First-principles data

We ran r2SCAN meta-GGA on the Mn₆YGe₆ (10-11) surface (space group P6/mmm) (d_slab = 7.7 Å) and found that its surface energy is 1.31 J/m2.
When a substitutional Al impurity at the Ga site in Ga₂Os (space group Fddd) (1 of 24 replaced) is calculated with rMS-RPBEl, the calculated widest gap near the Fermi level is 0.692 eV and the calculated gap between filled and empty levels is 0.692 eV.
When the CuMgCa (100) surface (space group Pbcm) (d_slab = 5.7 Å) is calculated with DFT-LDA (remark: doubtful: it includes the strain energy of another functional's geometry), the surface energy is 0.75 J/m2.
We ran TPSS on neutral antisite Ru on the P sublattice in Ru₃P₂ (space group P-3m1) (30-atom supercell, P-rich conditions) (remark: doubtful: it includes the strain energy of another functional's geometry) and found that its formation energy is 4.63 eV.
When a substitutional Si impurity at the Sb site in CdSr₂AsSb (space group Cmc2₁) (1 of 6 replaced) is calculated with PET-OMAD-S (machine-learned potential), the substitution energy is 1.80 eV.
We ran r2SCAN meta-GGA on a neutral Zn vacancy (site 3 of 3) in Zn₃NaKO₄ (space group Cm) (supercell of 27 atoms) and found that its net spin moment of the cell is 2 μB and its largest spin moment on one atom is 0.699 μB.
We ran HSE06 hybrid DFT on the (010) surface of CaTa2O6 (space group C2/m) (5.7 Å film) and found that its calculated smallest direct gap is 5.471 eV.
We ran OFR2 on a substitutional Al impurity at the Si site (5-fold site) in NiSrSi₃ (space group I4mm) (1 of 27 replaced) and found that its density of states within about 0.4 eV of the Fermi level is 0.331 states/eV per atom.
When the (11-20) surface of Pt2AuCu (space group R-3m) (12.4 Å film) is calculated with GGA-PBEsol, the surface energy is 2.03 J/m2.
We ran GGA-PBEsol on GaPd₇As₂ (space group I4/mmm) and found that its density of states within about 0.4 eV of the Fermi level is 0.364 states/eV per atom.
We ran r2SCAN+SOC on neutral antisite W on the Nb sublattice in W₂Nb (space group P-3m1) (36-atom supercell, Nb-rich conditions) (remark: doubtful: it includes the strain energy of another functional's geometry) and found that its formation energy is 0.14 eV.
When a substitutional F impurity at the O site (site 3 of 3) in Sc₃NO₃ (space group P2₁/m) (1 of 12 replaced) is calculated with SevenNet-l3i5 (machine-learned potential), the substitution energy is 0.20 eV.
When neutral H at an interstitial site in Ni₄Pd₃IrSi₈ (space group Cm) (supercell of 32 atoms) is calculated with GGA-PBEsol, the density of states within about 0.4 eV of the Fermi level is 0.293 states/eV per atom.
We ran DFT-LDA on a substitutional Au impurity at the Zn site in monoclinic zinc tungstate (1 of 4 replaced) (remark: doubtful) and found that its net spin moment of the cell is 0.001 μB and its largest spin moment on one atom is 0.000 μB.
We ran HSEsol on a neutral C vacancy in Ca2IrAgC (space group P4/mmm) (30-atom cell) and found that its density of states within about 0.4 eV of the Fermi level is 0.314 states/eV per atom.
When a substitutional Zn impurity at the Ga site (site 4 of 5) in Ga₅In₃Se₆S₂ (space group Pm) (1 of 10 replaced) is calculated with r2SCAN+D3(BJ), the calculated widest gap near the Fermi level is 1.004 eV and the calculated gap between filled and empty levels is 0.000 eV.